Relaxed structures from a DFT study of F at the Σ7 (0001) twist grain boundary in hcp Ru

They can include metastable forms and reference structures, such as a clean host or a free molecule. Learned potentials proposed many of the starting structures, and made any amorphous part.

A periodic cell (1 F and 251 Ru atoms), relaxed in r2SCAN with the first 42 atoms held:
252
Lattice="12.3917 0 0 -6.1959 10.7316 0 0 0 25.8435" pbc="T T T"
Ru 8.261 0 1.094
Ru 2.065 3.577 1.094
Ru -4.131 7.154 1.094
Ru 5.596 0.525 1.155
Ru 2.943 1.006 1.155
Ru 0.365 1.547 1.186
Ru 10.049 2.046 1.155
Ru 7.354 2.487 1.186
Ru 4.674 3.119 1.186
Ru -0.6 4.102 1.155
Ru 9.139 4.584 1.155
Ru 6.561 5.124 1.186
Ru 3.853 5.623 1.155
Ru 1.158 6.065 1.186
Ru -1.523 6.697 1.186
Ru 5.596 7.679 1.155
Ru 2.943 8.161 1.155
Ru 0.365 8.702 1.186
Ru -2.343 9.2 1.155
Ru -5.039 9.642 1.186
Ru 4.674 10.274 1.186
Ru 4.131 0 24.749
Ru 6.796 0.525 24.688
Ru 9.449 1.006 24.688
Ru -0.365 1.547 24.658
Ru 2.343 2.046 24.688
Ru 5.038 2.487 24.658
Ru 7.718 3.119 24.658
Ru -2.065 3.577 24.749
Ru 0.6 4.102 24.688
Ru 3.253 4.584 24.688
Ru 5.831 5.124 24.658
Ru 8.539 5.623 24.688
Ru -1.158 6.065 24.658
Ru 1.522 6.697 24.658
Ru 4.131 7.154 24.749
Ru 6.796 7.679 24.688
Ru -2.943 8.161 24.688
Ru -0.365 8.702 24.658
Ru 2.343 9.2 24.688
Ru 5.038 9.642 24.658
Ru -4.674 10.274 24.658
Ru 4.14 0 3.299
Ru 1.494 0.495 3.254
Ru 11.228 1.04 3.254
Ru 8.572 1.529 3.257
Ru 5.89 2.044 3.255
Ru 3.244 2.553 3.256
Ru 0.599 3.077 3.253
Ru -2.057 3.579 3.299
Ru 7.693 4.073 3.257
Ru 5.035 4.616 3.254
Ru 2.377 5.106 3.253
Ru -0.305 5.621 3.266
Ru -2.95 6.127 3.255
Ru 6.799 6.653 3.256
Ru 4.141 7.155 3.296
Ru 1.493 7.649 3.252
Ru -1.162 8.194 3.252
Ru -3.819 8.682 3.257
Ru 5.89 9.199 3.253
Ru 3.244 9.706 3.255
Ru 0.6 10.229 3.257
Ru 8.279 0 5.362
Ru 5.623 0.509 5.381
Ru 2.972 1.024 5.38
Ru 0.322 1.533 5.388
Ru 10.048 2.048 5.382
Ru 7.394 2.551 5.393
Ru 4.737 3.074 5.39
Ru 2.084 3.578 5.374
Ru -0.574 4.087 5.381
Ru 9.171 4.601 5.401
Ru 6.52 5.112 5.392
Ru 3.858 5.623 5.376
Ru 1.196 6.126 5.392
Ru -1.459 6.652 5.396
Ru -4.111 7.154 5.367
Ru 5.628 7.664 5.376
Ru 2.973 8.179 5.376
Ru 0.318 8.688 5.404
Ru -2.342 9.2 5.382
Ru -5 9.704 5.391
Ru 4.736 10.226 5.387
Ru 1.51 0.507 7.525
Ru 11.241 1.025 7.526
Ru 8.586 1.532 7.541
Ru 5.924 2.045 7.526
Ru 3.271 2.559 7.54
Ru 0.611 3.072 7.539
Ru 7.708 4.085 7.54
Ru 5.053 4.606 7.526
Ru 2.396 5.111 7.531
Ru -0.278 5.624 7.545
Ru 6.819 6.645 7.545
Ru 1.508 7.665 7.52
Ru -1.154 8.176 7.539
Ru -3.808 8.685 7.547
Ru 5.923 9.2 7.527
Ru 3.271 9.715 7.533
Ru 0.616 10.221 7.544
Ru -2.032 3.579 7.565
Ru -2.916 6.137 7.551
Ru 4.166 7.16 7.55
Ru -2.037 10.73 7.558
Ru 8.291 0 9.62
Ru 0.348 1.529 9.644
Ru 2.08 3.581 9.623
Ru 3.882 5.632 9.644
Ru 1.22 6.124 9.608
Ru -4.094 7.154 9.629
Ru 3.004 8.191 9.64
Ru 5.638 0.505 9.659
Ru 3.001 1.032 9.655
Ru 10.068 2.05 9.664
Ru 7.407 2.541 9.668
Ru 4.747 3.086 9.658
Ru -0.548 4.104 9.664
Ru 9.211 4.613 9.692
Ru 6.55 5.106 9.671
Ru -1.425 6.637 9.693
Ru 5.65 7.655 9.663
Ru 0.339 8.674 9.675
Ru -2.341 9.205 9.67
Ru -4.992 9.7 9.668
Ru 4.741 10.232 9.664
Ru 1.555 0.497 11.718
Ru 11.292 1.095 11.729
Ru 5.88 2.04 11.727
Ru 5.044 4.671 11.728
Ru 2.448 5.113 11.732
Ru 1.595 7.657 11.714
Ru 5.877 9.189 11.736
Ru 8.616 1.547 11.754
Ru 3.3 2.598 11.762
Ru 0.664 2.972 11.78
Ru 10.313 3.531 11.849
Ru 7.772 4.018 11.751
Ru -2.906 6.151 11.795
Ru 6.864 6.618 11.778
Ru 4.167 7.165 11.824
Ru -1.143 8.302 11.773
Ru -3.827 8.688 11.766
Ru 3.266 9.694 11.759
Ru 0.621 10.211 11.767
Ru -2.017 10.707 11.825
F 0.295 5.763 12.098
Ru -0.63 3.055 14.044
Ru 2.033 3.571 13.996
Ru 8.234 7.151 14.025
Ru 2.033 10.725 14.01
Ru 10.825 0.452 14.097
Ru 1.12 1.075 14.115
Ru 3.803 1.531 14.078
Ru 6.511 2.028 14.113
Ru 9.096 2.574 14.085
Ru 4.631 4.035 14.104
Ru 7.293 4.671 14.103
Ru -2.402 5.111 14.088
Ru 2.894 6.15 14.066
Ru 5.558 6.626 14.071
Ru -1.58 7.6 14.105
Ru 1.116 8.219 14.097
Ru 3.808 8.687 14.084
Ru 6.515 9.185 14.119
Ru -3.301 9.738 14.08
Ru -0.63 10.201 14.072
Ru 0.236 5.615 14.17
Ru 6.755 0.496 16.178
Ru 9.397 1.025 16.178
Ru -0.351 1.536 16.174
Ru 2.327 2.052 16.175
Ru 4.986 2.536 16.173
Ru 7.642 3.081 16.178
Ru 10.292 3.571 16.219
Ru 0.551 4.07 16.171
Ru 3.198 4.604 16.173
Ru 5.838 5.109 16.181
Ru 8.519 5.625 16.186
Ru -1.233 6.116 16.194
Ru 1.44 6.65 16.163
Ru 4.09 7.149 16.215
Ru 6.751 7.652 16.182
Ru -2.998 8.184 16.186
Ru -0.354 8.687 16.18
Ru 2.327 9.197 16.171
Ru 4.987 9.692 16.174
Ru -4.748 10.236 16.185
Ru -2.098 10.728 16.218
Ru 10.884 0.504 18.312
Ru 1.147 1.027 18.315
Ru 3.805 1.529 18.302
Ru 6.467 2.041 18.313
Ru 9.118 2.551 18.304
Ru -0.618 3.067 18.302
Ru 2.035 3.577 18.283
Ru 4.686 4.081 18.315
Ru 7.34 4.602 18.316
Ru -2.395 5.103 18.308
Ru 0.27 5.617 18.32
Ru 2.919 6.13 18.301
Ru 5.572 6.643 18.302
Ru 8.229 7.153 18.29
Ru -1.509 7.658 18.317
Ru 1.148 8.176 18.308
Ru 3.803 8.683 18.298
Ru 6.466 9.196 18.315
Ru -3.272 9.71 18.305
Ru -0.62 10.221 18.303
Ru 2.037 10.727 18.283
Ru 1.46 6.649 20.449
Ru 4.112 -0.001 20.48
Ru 6.769 0.507 20.462
Ru 9.42 1.021 20.462
Ru -0.321 1.531 20.451
Ru 2.343 2.045 20.461
Ru 5 2.548 20.45
Ru 7.656 3.071 20.452
Ru 10.307 3.575 20.481
Ru 0.573 4.084 20.464
Ru 3.224 4.599 20.462
Ru 5.875 5.109 20.454
Ru 8.537 5.622 20.464
Ru -1.197 6.125 20.453
Ru 4.111 7.153 20.478
Ru 6.767 7.663 20.463
Ru -2.972 8.177 20.464
Ru -0.32 8.687 20.455
Ru 2.342 9.198 20.461
Ru 4.999 9.703 20.451
Ru -4.736 10.225 20.452
Ru 2.054 3.576 22.544
Ru 8.25 7.153 22.547
Ru 2.055 10.73 22.546
Ru 10.896 0.493 22.589
Ru 1.161 1.038 22.589
Ru 3.818 1.526 22.588
Ru 6.501 2.042 22.588
Ru 9.145 2.549 22.588
Ru -0.601 3.075 22.586
Ru 4.7 4.07 22.589
Ru 7.357 4.615 22.589
Ru -2.378 5.103 22.589
Ru 0.306 5.619 22.591
Ru 2.949 6.127 22.587
Ru 5.594 6.652 22.588
Ru -1.495 7.648 22.589
Ru 1.162 8.192 22.589
Ru 3.817 8.681 22.588
Ru 6.5 9.197 22.589
Ru -3.247 9.704 22.588
Ru -0.602 10.23 22.587

A periodic cell (1 F and 251 Ru atoms), relaxed in r2SCAN with the first 42 atoms held:
252
Lattice="12.3917 0 0 -6.1959 10.7316 0 0 0 25.8435" pbc="T T T"
Ru 8.261 0 1.094
Ru 2.065 3.577 1.094
Ru -4.131 7.154 1.094
Ru 5.596 0.525 1.155
Ru 2.943 1.006 1.155
Ru 0.365 1.547 1.186
Ru 10.049 2.046 1.155
Ru 7.354 2.487 1.186
Ru 4.674 3.119 1.186
Ru -0.6 4.102 1.155
Ru 9.139 4.584 1.155
Ru 6.561 5.124 1.186
Ru 3.853 5.623 1.155
Ru 1.158 6.065 1.186
Ru -1.523 6.697 1.186
Ru 5.596 7.679 1.155
Ru 2.943 8.161 1.155
Ru 0.365 8.702 1.186
Ru -2.343 9.2 1.155
Ru -5.039 9.642 1.186
Ru 4.674 10.274 1.186
Ru 4.131 0 24.749
Ru 6.796 0.525 24.688
Ru 9.449 1.006 24.688
Ru -0.365 1.547 24.658
Ru 2.343 2.046 24.688
Ru 5.038 2.487 24.658
Ru 7.718 3.119 24.658
Ru -2.065 3.577 24.749
Ru 0.6 4.102 24.688
Ru 3.253 4.584 24.688
Ru 5.831 5.124 24.658
Ru 8.539 5.623 24.688
Ru -1.158 6.065 24.658
Ru 1.522 6.697 24.658
Ru 4.131 7.154 24.749
Ru 6.796 7.679 24.688
Ru -2.943 8.161 24.688
Ru -0.365 8.702 24.658
Ru 2.343 9.2 24.688
Ru 5.038 9.642 24.658
Ru -4.674 10.274 24.658
Ru 4.116 0.001 3.301
Ru 1.475 0.494 3.252
Ru 11.209 1.038 3.25
Ru 8.554 1.525 3.258
Ru 5.869 2.042 3.255
Ru 3.224 2.55 3.253
Ru 0.58 3.074 3.265
Ru 10.315 3.576 3.294
Ru 7.671 4.07 3.254
Ru 5.013 4.615 3.255
Ru 2.356 5.101 3.254
Ru -0.326 5.62 3.254
Ru -2.972 6.128 3.254
Ru 6.774 6.651 3.253
Ru 4.117 7.151 3.299
Ru 1.474 7.645 3.256
Ru -1.182 8.194 3.255
Ru -3.839 8.68 3.256
Ru 5.869 9.196 3.252
Ru 3.224 9.704 3.255
Ru 0.578 10.229 3.256
Ru 5.582 0.506 5.383
Ru 2.93 1.02 5.397
Ru 0.281 1.528 5.386
Ru 10.007 2.042 5.388
Ru 7.349 2.545 5.388
Ru 4.693 3.067 5.393
Ru 2.045 3.574 5.368
Ru -0.612 4.086 5.377
Ru 9.125 4.595 5.377
Ru 6.475 5.105 5.39
Ru 3.81 5.619 5.381
Ru 1.154 6.121 5.404
Ru -1.501 6.648 5.386
Ru 8.238 7.151 5.359
Ru 5.582 7.657 5.377
Ru 2.929 8.171 5.38
Ru 0.28 8.683 5.393
Ru -2.385 9.199 5.379
Ru -5.04 9.701 5.385
Ru 4.693 10.219 5.389
Ru 2.043 10.729 5.362
Ru 1.438 0.503 7.533
Ru 11.178 1.019 7.517
Ru 8.523 1.529 7.542
Ru 5.854 2.036 7.533
Ru 3.202 2.555 7.55
Ru 0.553 3.063 7.543
Ru 10.291 3.576 7.544
Ru 7.634 4.074 7.523
Ru 4.981 4.597 7.533
Ru -0.341 5.615 7.537
Ru -2.995 6.13 7.534
Ru 6.75 6.639 7.533
Ru 1.441 7.651 7.536
Ru -1.212 8.182 7.525
Ru -3.869 8.683 7.535
Ru 5.861 9.185 7.523
Ru 3.201 9.7 7.536
Ru 0.554 10.216 7.539
Ru 2.325 5.093 7.55
Ru 4.09 7.147 7.556
Ru -2.102 10.73 7.564
Ru 0.282 1.527 9.625
Ru 1.981 3.554 9.646
Ru -0.627 4.087 9.635
Ru 9.1 4.593 9.647
Ru -1.539 6.663 9.645
Ru 8.213 7.158 9.616
Ru -5.067 9.682 9.65
Ru 4.667 10.207 9.632
Ru 2.023 10.727 9.619
Ru 5.565 0.493 9.674
Ru 2.899 1.023 9.695
Ru 9.993 2.047 9.655
Ru 7.317 2.525 9.666
Ru 4.664 3.076 9.675
Ru 6.468 5.102 9.662
Ru 3.785 5.618 9.655
Ru 1.124 6.09 9.677
Ru 5.559 7.636 9.661
Ru 2.91 8.169 9.673
Ru 0.271 8.68 9.668
Ru -2.417 9.203 9.659
Ru 11.172 0.975 11.678
Ru 7.685 4.032 11.725
Ru 4.98 4.666 11.729
Ru -3.004 6.121 11.738
Ru 1.45 7.594 11.744
Ru -1.211 8.202 11.718
Ru 5.785 9.171 11.72
Ru 4.098 -0.001 11.835
Ru 1.477 0.414 11.775
Ru 8.483 1.516 11.777
Ru 5.743 2.02 11.757
Ru 3.202 2.559 11.784
Ru 10.205 3.645 11.773
Ru 2.322 5.1 11.779
Ru -0.444 5.678 11.753
Ru 6.759 6.617 11.761
Ru 4.06 7.127 11.826
Ru -3.921 8.702 11.774
Ru 3.244 9.747 11.75
Ru 0.57 10.196 11.766
F -0.14 2.879 12.127
Ru 8.298 0.008 14.016
Ru -4.091 7.166 14.01
Ru 10.953 0.503 14.118
Ru 1.229 1.069 14.134
Ru 3.904 1.537 14.075
Ru 6.632 2.042 14.097
Ru 9.189 2.576 14.065
Ru 2.139 3.625 14.068
Ru 4.741 4.048 14.107
Ru 7.408 4.676 14.104
Ru -2.28 5.123 14.06
Ru 0.433 5.606 14.079
Ru 2.987 6.148 14.085
Ru 5.637 6.644 14.081
Ru -1.454 7.636 14.123
Ru 1.208 8.259 14.114
Ru 3.905 8.702 14.06
Ru 6.61 9.199 14.097
Ru -3.2 9.713 14.082
Ru -0.554 10.217 14.091
Ru -0.502 3.072 14.177
Ru 4.175 0.01 16.224
Ru 6.833 0.514 16.176
Ru 9.48 1.031 16.177
Ru -0.256 1.532 16.199
Ru 2.422 2.055 16.197
Ru 5.076 2.545 16.181
Ru 7.734 3.092 16.17
Ru -2.017 3.59 16.199
Ru 0.653 4.104 16.194
Ru 3.287 4.605 16.179
Ru 5.933 5.122 16.175
Ru 8.614 5.635 16.178
Ru -1.123 6.125 16.18
Ru 1.528 6.669 16.181
Ru 4.173 7.167 16.217
Ru 6.829 7.665 16.171
Ru -2.914 8.18 16.179
Ru -0.267 8.698 16.182
Ru 2.421 9.216 16.18
Ru 5.068 9.705 16.175
Ru -4.664 10.238 16.185
Ru 8.296 0.006 18.286
Ru 10.948 0.512 18.313
Ru 1.215 1.031 18.322
Ru 3.872 1.538 18.309
Ru 6.535 2.05 18.315
Ru 9.186 2.563 18.3
Ru -0.556 3.076 18.313
Ru 2.103 3.584 18.3
Ru 4.756 4.089 18.316
Ru 7.41 4.61 18.312
Ru -2.326 5.112 18.299
Ru 0.337 5.629 18.308
Ru 2.99 6.138 18.301
Ru 5.639 6.652 18.303
Ru -4.097 7.158 18.285
Ru -1.444 7.665 18.318
Ru 1.214 8.19 18.316
Ru 3.869 8.691 18.305
Ru 6.531 9.203 18.312
Ru -3.206 9.712 18.304
Ru -0.556 10.228 18.306
Ru 4.153 0.003 20.482
Ru 6.81 0.514 20.463
Ru 9.461 1.027 20.465
Ru -0.279 1.536 20.456
Ru 2.386 2.049 20.469
Ru 5.044 2.554 20.456
Ru 7.699 3.076 20.452
Ru -2.044 3.582 20.478
Ru 0.614 4.093 20.467
Ru 3.267 4.605 20.464
Ru 5.917 5.115 20.45
Ru 8.581 5.627 20.463
Ru -1.154 6.13 20.457
Ru 1.501 6.653 20.456
Ru 4.153 7.158 20.479
Ru 6.809 7.667 20.461
Ru -2.931 8.18 20.463
Ru -0.279 8.691 20.452
Ru 2.385 9.205 20.464
Ru 5.042 9.708 20.453
Ru -4.695 10.228 20.455
Ru 8.272 0.001 22.546
Ru -4.12 7.155 22.546
Ru 10.916 0.496 22.589
Ru 1.181 1.04 22.59
Ru 3.838 1.528 22.588
Ru 6.521 2.045 22.59
Ru 9.166 2.554 22.589
Ru -0.582 3.077 22.592
Ru 2.077 3.579 22.55
Ru 4.721 4.074 22.589
Ru 7.377 4.617 22.589
Ru -2.359 5.104 22.588
Ru 0.324 5.622 22.589
Ru 2.97 6.131 22.588
Ru 5.616 6.654 22.588
Ru -1.476 7.651 22.591
Ru 1.181 8.196 22.59
Ru 3.837 8.682 22.588
Ru 6.52 9.199 22.589
Ru -3.226 9.707 22.589
Ru -0.58 10.231 22.589

A periodic cell (1 F and 252 Ru atoms), relaxed in r2SCAN with the first 42 atoms held:
253
Lattice="12.3917 0 0 -6.1959 10.7316 0 0 0 25.8435" pbc="T T T"
Ru 8.261 0 1.094
Ru 2.065 3.577 1.094
Ru -4.131 7.154 1.094
Ru 5.596 0.525 1.155
Ru 2.943 1.006 1.155
Ru 0.365 1.547 1.186
Ru 10.049 2.046 1.155
Ru 7.354 2.487 1.186
Ru 4.674 3.119 1.186
Ru -0.6 4.102 1.155
Ru 9.139 4.584 1.155
Ru 6.561 5.124 1.186
Ru 3.853 5.623 1.155
Ru 1.158 6.065 1.186
Ru -1.523 6.697 1.186
Ru 5.596 7.679 1.155
Ru 2.943 8.161 1.155
Ru 0.365 8.702 1.186
Ru -2.343 9.2 1.155
Ru -5.039 9.642 1.186
Ru 4.674 10.274 1.186
Ru 4.131 0 24.749
Ru 6.796 0.525 24.688
Ru 9.449 1.006 24.688
Ru -0.365 1.547 24.658
Ru 2.343 2.046 24.688
Ru 5.038 2.487 24.658
Ru 7.718 3.119 24.658
Ru -2.065 3.577 24.749
Ru 0.6 4.102 24.688
Ru 3.253 4.584 24.688
Ru 5.831 5.124 24.658
Ru 8.539 5.623 24.688
Ru -1.158 6.065 24.658
Ru 1.522 6.697 24.658
Ru 4.131 7.154 24.749
Ru 6.796 7.679 24.688
Ru -2.943 8.161 24.688
Ru -0.365 8.702 24.658
Ru 2.343 9.2 24.688
Ru 5.038 9.642 24.658
Ru -4.674 10.274 24.658
Ru 4.129 0.001 3.295
Ru 1.484 0.495 3.252
Ru 11.221 1.04 3.253
Ru 8.563 1.527 3.255
Ru 5.88 2.043 3.252
Ru 3.235 2.552 3.255
Ru 0.59 3.076 3.253
Ru -2.066 3.577 3.295
Ru 7.682 4.072 3.252
Ru 5.024 4.618 3.252
Ru 2.367 5.105 3.253
Ru -0.316 5.621 3.252
Ru -2.96 6.129 3.253
Ru 6.787 6.654 3.255
Ru 4.13 7.155 3.295
Ru 1.485 7.649 3.252
Ru -1.172 8.195 3.252
Ru -3.829 8.683 3.253
Ru 5.88 9.199 3.253
Ru 3.236 9.706 3.253
Ru 0.59 10.231 3.253
Ru 8.263 0.001 5.357
Ru 5.604 0.506 5.377
Ru 2.951 1.022 5.375
Ru 0.302 1.533 5.388
Ru 10.031 2.045 5.375
Ru 7.375 2.548 5.383
Ru 4.714 3.071 5.383
Ru 2.064 3.576 5.358
Ru -0.591 4.087 5.376
Ru 9.152 4.601 5.377
Ru 6.498 5.114 5.383
Ru 3.831 5.626 5.376
Ru 1.176 6.127 5.388
Ru -1.478 6.65 5.388
Ru -4.132 7.156 5.358
Ru 5.605 7.665 5.375
Ru 2.952 8.178 5.376
Ru 0.302 8.687 5.388
Ru -2.362 9.2 5.376
Ru -5.019 9.704 5.388
Ru 4.717 10.227 5.388
Ru 1.475 0.505 7.527
Ru 11.215 1.027 7.527
Ru 8.559 1.53 7.534
Ru 5.893 2.04 7.509
Ru 3.239 2.554 7.534
Ru 0.59 3.066 7.538
Ru -2.059 3.575 7.548
Ru 7.677 4.086 7.509
Ru 5.013 4.608 7.509
Ru 2.354 5.108 7.531
Ru -0.303 5.622 7.524
Ru -2.952 6.139 7.531
Ru 6.785 6.649 7.534
Ru 4.128 7.164 7.548
Ru 1.477 7.661 7.524
Ru -1.179 8.183 7.524
Ru -3.838 8.687 7.538
Ru 5.893 9.201 7.527
Ru 3.243 9.712 7.538
Ru 0.594 10.219 7.531
Ru -2.074 10.727 7.548
Ru 8.262 0.005 9.623
Ru 5.601 0.476 9.641
Ru 7.374 2.537 9.634
Ru 4.704 3.078 9.634
Ru 2.067 3.574 9.623
Ru 9.179 4.615 9.641
Ru 6.507 5.119 9.634
Ru 3.805 5.643 9.641
Ru 8.256 7.155 9.623
Ru 2.956 1.027 9.663
Ru 0.316 1.535 9.669
Ru 10.024 2.049 9.662
Ru -0.584 4.078 9.661
Ru 1.164 6.116 9.662
Ru -1.483 6.666 9.662
Ru 5.605 7.658 9.664
Ru 2.955 8.189 9.661
Ru 0.316 8.683 9.662
Ru -2.374 9.198 9.66
Ru -5.028 9.69 9.668
Ru 4.708 10.24 9.668
Ru 5.844 1.914 11.631
Ru 7.811 4.108 11.631
Ru 4.927 4.713 11.632
Ru 1.517 0.456 11.736
Ru 11.236 1.089 11.736
Ru -0.369 5.613 11.741
Ru 1.517 7.61 11.739
Ru -1.155 8.245 11.74
Ru 5.828 9.191 11.738
Ru 8.51 1.551 11.777
Ru 3.281 2.585 11.777
Ru 0.61 3.051 11.772
Ru -2.051 3.579 11.817
Ru 2.328 5.115 11.765
Ru -2.934 6.157 11.764
Ru 6.792 6.597 11.777
Ru 4.121 7.168 11.818
Ru -3.863 8.678 11.773
Ru 3.248 9.736 11.772
Ru 0.6 10.195 11.764
Ru -2.073 10.719 11.817
F 6.197 3.576 13.21
Ru 2.014 3.565 14.041
Ru -4.113 7.205 14.041
Ru 2.103 10.691 14.041
Ru 10.877 0.448 14.109
Ru 1.149 1.087 14.109
Ru 3.859 1.531 14.071
Ru 6.591 1.772 14.135
Ru 9.138 2.572 14.072
Ru -0.626 3.048 14.079
Ru 4.439 4.137 14.137
Ru 7.563 4.818 14.138
Ru -2.297 5.109 14.095
Ru 0.367 5.617 14.12
Ru 2.922 6.184 14.096
Ru 5.596 6.623 14.072
Ru -1.51 7.604 14.12
Ru 1.149 8.236 14.121
Ru 3.869 8.663 14.078
Ru 6.568 9.192 14.108
Ru -3.239 9.747 14.079
Ru -0.621 10.165 14.095
Ru 4.132 0.005 16.229
Ru 6.792 0.461 16.221
Ru 9.437 1.021 16.182
Ru -0.318 1.532 16.179
Ru 2.366 2.049 16.182
Ru 5.023 2.544 16.154
Ru 7.679 3.074 16.153
Ru 10.324 3.574 16.229
Ru 0.576 4.077 16.193
Ru 3.202 4.619 16.221
Ru 5.89 5.11 16.154
Ru 8.599 5.65 16.221
Ru -1.159 6.117 16.2
Ru 1.48 6.666 16.2
Ru 4.137 7.152 16.23
Ru 6.791 7.659 16.182
Ru -2.949 8.194 16.193
Ru -0.316 8.677 16.2
Ru 2.379 9.19 16.193
Ru 5.03 9.688 16.179
Ru -4.707 10.241 16.178
Ru 10.916 0.504 18.319
Ru 1.176 1.024 18.318
Ru 3.84 1.539 18.298
Ru 6.495 2.042 18.312
Ru 9.14 2.554 18.297
Ru -0.595 3.062 18.312
Ru 2.055 3.571 18.3
Ru 4.718 4.084 18.312
Ru 7.376 4.602 18.311
Ru -2.352 5.104 18.326
Ru 0.301 5.62 18.333
Ru 2.952 6.14 18.325
Ru 5.61 6.636 18.298
Ru -4.129 7.166 18.3
Ru -1.477 7.66 18.333
Ru 1.178 8.18 18.333
Ru 3.841 8.683 18.312
Ru 6.497 9.2 18.319
Ru -3.244 9.714 18.311
Ru -0.598 10.215 18.325
Ru 2.076 10.724 18.3
Ru 4.129 0.003 20.485
Ru 6.789 0.509 20.466
Ru 9.441 1.024 20.468
Ru -0.3 1.532 20.458
Ru 2.363 2.043 20.467
Ru 5.02 2.55 20.451
Ru 7.674 3.071 20.451
Ru 10.325 3.572 20.486
Ru 0.59 4.084 20.47
Ru 3.243 4.598 20.467
Ru 5.896 5.109 20.451
Ru 8.558 5.624 20.466
Ru -1.176 6.126 20.463
Ru 1.48 6.648 20.462
Ru 4.136 7.154 20.486
Ru 6.785 7.663 20.467
Ru -2.953 8.178 20.47
Ru -0.301 8.688 20.462
Ru 2.365 9.199 20.47
Ru 5.02 9.704 20.458
Ru -4.717 10.226 20.458
Ru 8.261 0 22.549
Ru 2.065 3.576 22.549
Ru 8.26 7.154 22.549
Ru 10.906 0.494 22.592
Ru 1.171 1.038 22.592
Ru 3.828 1.527 22.589
Ru 6.51 2.043 22.589
Ru 9.153 2.551 22.589
Ru -0.593 3.074 22.591
Ru 4.71 4.071 22.589
Ru 7.366 4.615 22.589
Ru -2.37 5.103 22.592
Ru 0.314 5.619 22.594
Ru 2.96 6.127 22.592
Ru 5.605 6.65 22.589
Ru -1.486 7.648 22.594
Ru 1.171 8.193 22.594
Ru 3.828 8.68 22.591
Ru 6.51 9.197 22.592
Ru -3.237 9.706 22.592
Ru -0.592 10.231 22.592
